When the (11-1) surface plane of TbNbO<sub>4</sub> in C2/c, no. 15 (O termination above Tb) is calculated with DFT-r2SCAN, the outward displacement of the outermost O atoms relative to the slab centre is 0.08 Å.

When the (011) surface plane of BaCuO<sub>2</sub>(O<sub>2</sub>) in P-1, no. 2 (BaO termination above O) is calculated with DFT-r2SCAN, the outward displacement of the outermost Ba atoms relative to the slab centre is -0.14 Å and the outward displacement of the outermost O atoms relative to the slab centre is 0.25 Å.